DFT results

| Formula | Space group | Case | Method | Remark | Result |
|---|---|---|---|---|---|
| aqueous conversion of [RuF3(OH)(H2O)2] (octahedral, triplet) to [RuF3(OH)(H2O)2] (octahedral, singlet) | - | - | LC-ωPBE-D3(BJ)/SMD//B3LYP-D4 with no outer waters | not checked against measurements | standard-state Gibbs free energy change (25 °C) 85.8 kJ mol⁻¹ |
| isolated neutral K–Rh atom pair | - | lowest electronic state found, head-on collision, vs. center-of-mass energy | scalar-relativistic Hartree-Fock | not checked against measurements | minimum approach distance at an energy of 3 eV 2.016 Å; minimum approach distance at an energy of 10 eV 1.609 Å; minimum approach distance at an energy of 30 eV 1.325 Å; minimum approach distance at an energy of 100 eV 1.036 Å; minimum approach distance at an energy of 300 eV 0.807 Å; minimum approach distance at an energy of 1000 eV 0.576 Å |
| vacuum-separated Hf0.5Zr0.5O2 (111) slab containing 5 cation planes and constructed from the non-centrosymmetric orthorhombic structure (space group Pca2_1) | - | polar axis c, Hf and Zr in alternate planes, in-plane lattice relaxed, with areas as cut, bare | r²SCAN+rVV10 | not checked against measurements | mean d(M–O_2c) at the P⁺ surface 2.02 Å; mean Bader charge q_B of μ_2-O at the surface on the positive side of the polarization -1.28 e; mean d(M–O_3c) at the P⁺ surface 2.16 Å; mean Bader charge q_B of μ_3-O at the surface on the positive side of the polarization -1.34 e; mean d(M–O_4c) at the P⁺ surface 2.17 Å; mean Bader charge q_B of μ_4-O at the surface on the positive side of the polarization -1.35 e |
| loss of one H atom from adsorbed Si2H6 to the Mo(110) surface, leaving SiH3SiH2* and H*, at an oxygen precoverage of 8.0 atoms per nm² | - | surface cell area 1.12 nm² | rev-vdW-DF2 | this method missed its lab check on clean surfaces' barriers; the layer rearranges into a higher form than its reference, and a lower one may exist; an adsorbate has partly split; an adsorbed state may be short-lived; it may split as it lands | E_TS − E_IS, with the adsorbed reactant as initial state 0.03 eV |
| amorphous TiO2 surface bearing 4.1 OH groups per nm² | - | reaction Mo(MeCp)(CO)2(NO) → Mo(CO)2(NO)* + MeCp* (Mo(MeCp)(CO)2(NO) = dicarbonyl(methylcyclopentadienyl)(nitrosyl)molybdenum), 1.46 nm² surface unit cell, gas-phase pressure of 10 Pa | transition-state theory on r²SCAN+rVV10 | this method missed its lab check on sticking probabilities; a lower path may exist; one patch of a glass that a learned potential made; the product can fall back, so it assumes a further step that takes 1 s; the saddle may be that of another motion; with estimated vibrations | log10 of the net turnover frequency in s⁻¹ at 150 °C, neglecting competing reactions -11.8; log10 of the net turnover frequency in s⁻¹ at 250 °C, neglecting competing reactions -11.2; log10 of the net turnover frequency in s⁻¹ at 350 °C, neglecting competing reactions -11.7; log10 of the net turnover frequency in s⁻¹ at 450 °C, neglecting competing reactions -12.1 |
| gas-phase dissociative electron attachment e⁻ + Te(OH)(OiPr) → Te(OH) + OiPr⁻ | - | - | r²SCAN-D4//ωB97X-D3(BJ) | not checked against measurements | reaction threshold energy from thermochemistry at 0 K 0.62 eV |
| the gas-phase protolysis GaF3 + CH3OH → Ga(CH3O)F2 + HF | - | - | collision-limit rate theory on PW6B95-D3(BJ)//ωB97X-D3(BJ) | the same calculation in ωB97M-V missed its lab check on rates; no saddle was found, and the real rate may be far lower; the pair may be trapped as a complex | log10 of an upper limit on the rate constant (cm³ molecule⁻¹ s⁻¹) at 100 °C in the high-pressure limit -11.9; log10 of an upper limit on the rate constant (cm³ molecule⁻¹ s⁻¹) at 200 °C in the high-pressure limit -11.3; log10 of an upper limit on the rate constant (cm³ molecule⁻¹ s⁻¹) at 300 °C in the high-pressure limit -10.9; log10 of an upper limit on the rate constant (cm³ molecule⁻¹ s⁻¹) at 400 °C in the high-pressure limit -10.7 |
| gaseous Li(OH) | - | name: hydroxolithium | ωB97X-D3(BJ) | - | zero-point vibrational energy (ZPVE) 0.361 eV |
| bare TiN(100) | - | C atom (bonded to 3 H and Al, and to Ti of the surface; one of 2 alike) of intact adsorbed AlMe3, coverage 0.86 per nm² | RPBE ΔSCF on r²SCAN+rVV10 geometries | its lab check passed, but had no case like this; the hole is probably overscreened in this small cell | binding energy E_b of the carbon 1s level with respect to the Fermi energy after calibration to one experimental line 284.40 eV |
| Si(111):H (1 H per top Si) | - | etch step (*Si)GeBr3 + HF(g) + H2O(g) → *SiH + GeBr3F(g) + H2O(g) (HF breaking the last Ge-Si back bond, with H2O as the proton's relay), 1.15 nm² surface cell | r²SCAN+rVV10 | - | d(Si–H) of the new bond in the product 1.50 Å |
| α-quartz SiO2(0001) with 9.7 geminal silanols per nm² | - | O atom (in CH2O; bonded to C, and to Si of the surface; accepting an H bond from O) of reacted HCHO (turned into CH3O2 (with OH from the slab, on Si)), coverage 0.70 per nm² | r²SCAN ΔSCF on r²SCAN+rVV10 geometries | not checked against measurements; other products may be lower | O 1s core-level shift with respect to C-bound O in gaseous HCHO -1.20 eV; initial-state contribution to the oxygen 1s chemical shift from oxygen bonded to carbon in HCHO vapour 0.49 eV; final-state relaxation contribution to the O 1s chemical shift from oxygen bonded to carbon in the free HCHO molecule -1.69 eV |
| zinc-blende Ge0.5Si0.5 | - | Pd_Ge defect, ordered approximant, 1×10²⁶ neutral defects/m³ | r²SCAN + T-matrix and Boltzmann transport | this method missed its lab check; rough, as its electronic state depends on the k-points; the real, disordered material conducts heat much less well; rough, as an atom is too loosely held to be harmonic | average phonon-defect scattering rate at 0.5 THz due to force-constant changes only 10 ns⁻¹; average phonon-defect scattering rate at 1 THz due to force-constant changes only 140 ns⁻¹; average phonon-defect scattering rate at 1.5 THz due to force-constant changes only 40 ns⁻¹; average phonon-defect scattering rate at 2 THz due to force-constant changes only 93 ns⁻¹; average phonon-defect scattering rate at 3 THz due to force-constant changes only 76 ns⁻¹; average phonon-defect scattering rate at 4 THz due to force-constant changes only 77 ns⁻¹ |
| amorphous Al2O3 surface bearing 7.2 OH groups per nm² | - | reaction [C5H7O2]* + MoCp2H2 → H* + [C5H7O2]MoH(C5H5)2 (MoCp2H2 = bis(cyclopentadienyl)dihydridomolybdenum) at a full inhibitor layer of acetylacetone (enol) (bound by Hacac + OH* → C5H7O2* + H2O; 3.6 per nm²), 1.11 nm² supercell | optB88-vdW//r²SCAN+rVV10 | not checked against measurements; from a constrained structure, not a true saddle; one patch of a glass that a learned potential made; the slab has a lower form | apparent barrier (transition state vs. separated reactants) 7.88 eV; E_a from the adsorbed state 8.69 eV |
| ZnEt2 adsorbed on hydroxylated monoclinic ZrO2(-111), with 4.5 bridging OH per nm² | - | undissociated, 0.75 molecules/nm² | RPBE-D3//r²SCAN+rVV10 | not checked against measurements; a bond of the surface opens | E_ads (negative for stable adsorption) -1.00 eV |
| tetragonal BaTiO3 | P4mm | interstitial P | r²SCAN | the perfect host is probably unstable at 0 K | closest phosphorus–oxygen distance, charge state +5 1.52 Å; closest phosphorus–oxygen distance, charge state +3 1.54 Å; closest phosphorus–oxygen distance, charge state -1 1.60 Å |
| palladium boride Pd2B | Pnnm | - | r²SCAN with spin–orbit coupling | not checked against measurements | ballistic conductance per unit area across the (001) plane 0.430 ×10¹⁵ S/m²; ballistic conductance per unit area across the (100) plane 0.577 ×10¹⁵ S/m²; ballistic conductance per unit area across the (010) plane 0.851 ×10¹⁵ S/m²; ballistic conductance per unit area across the (110) plane 0.691 ×10¹⁵ S/m²; ballistic conductance per unit area across the (101) plane 0.517 ×10¹⁵ S/m²; ballistic conductance per unit area across the (011) plane 0.544 ×10¹⁵ S/m² |
| regular network In-O bond near the interface of a-InGaZnO4 with an a-SiO2 overlayer | - | 1.8 Å into the amorphous InGaZnO4 from interface 1, total charge 0, reaction: among the atoms of In-O + HF, a step that breaks In-O, In-O, Zn-O, Zn-F, Zn-O and O-H and forms In-O, In-F, Zn-O, Zn-O and O-H | r²SCAN | one path at one site in one model; a more direct path may be much lower; may include a change elsewhere in the stack; only H's modes are counted; not checked against measurements | ΔE_ZPE‡ (forward, H) -0.055 eV; zero-point correction to the forward migration or reaction barrier for ²H -0.039 eV; ZPVE correction to the reverse reaction barrier with H -0.063 eV; zero-point correction to the reverse barrier with deuterium -0.044 eV; zero-point energy of the products minus that of the reactants, with hydrogen 0.008 eV; zero-point vibrational energy (ZPVE) correction to the energy of reaction, deuterium case 0.005 eV |
| bare Co(0001) | - | ethanol adsorbed, 0.84 nm² cell | r²SCAN+rVV10 | - | nearest-neighbour distance from the molecule's O to surface Co 2.12 Å; total Bader charge of the adsorbed molecule 0.00 e |
| organosilicate glass (SiCOH) with CH3/Si = 1/3 (Si30C10O55H30 model) | - | reaction Si-O + H2O → Si-OH + H-O of one molecule with one Si-O bond, pristine network before the molecule arrives, at one representative 1.6 Å bond from the attacked Si in its SiO4 unit to the leaving O, which bridges 2 Si at 164° | r²SCAN+rVV10 | the glass is a bond-switching model | Bader atomic charge Q of the attacked silicon centre 3.28 e; leaving O Bader charge -1.64 e |
| low-density a-InGaZnO4 (5.53 g/cm³) with interstitial O | - | at a site where it rests at charge 0 as a peroxide ion, with O bonded to Ga at 1.86 Å, and O bonded to Zn at 2.12 Å, Zn at 2.14 Å, In at 2.22 Å | HSE06 | a learned potential made the glass; not checked against measurements, and a related check on crystals missed; a single hole may be bound too weakly; one site in one model | effective correlation energy U_eff -1.35 eV |
| β-Si3N4(0001) surface terminated with 6.0 NH2 and 6.0 NH per nm² | - | band of the scissor of NH2 bonded to Si (7 modes per cell) at the reacting site before the step N-H* + MoCl5 → N-MoCl4* + HCl, cell area 1.5 nm² | rev-vdW-DF2 | such values missed their lab check in r2SCAN+rVV10 | intensity-weighted band center in the harmonic approximation 1483 1/cm |
| amorphous In-Ga-Zn oxide (In:Ga:Zn = 5:1:6) | - | In atom (neighbours O at 2.08, 2.12, 2.13, 2.18 and 2.20 Å; nearest metal Zn at 3.04 Å; 4.82 Å from the defect) at an O vacancy (charge +1; the missing O was bonded to 2 In and 2 Zn; nearest metals In at 2.0 Å, Zn at 2.1 Å, In at 2.2 Å, Zn at 2.6 Å and Ga at 3.6 Å) | LAK on r²SCAN geometries | a learned potential made the glass; this form is never the stable one in HSE06 | s-like net spin within the atom's PAW radius 0.001 electrons; p component of the local spin magnetization in the PAW sphere 0.001 electrons; local d spin magnetization in the PAW sphere 0.000 electrons |
| rutile TiO2/SnO2 (101) superlattice | - | 2 + 1 cation planes per period, cell relaxed to zero stress, P21/c | r²SCAN+rVV10 | not checked against measurements; the rutile cell can't hold a distortion that may lower it | O weight at the valence band maximum (VBM) 0.99; Ti contribution to the conduction band minimum 0.85; O contribution to the conduction band minimum 0.11 |
| gas-phase reaction GaMe2(NEt2) → GaMe2 + NEt2 | - | - | r²SCAN-D4//PBE0-D3(BJ) | not checked against measurements | bond dissociation enthalpy (BDE) at 298 K 304.9 kJ mol⁻¹ |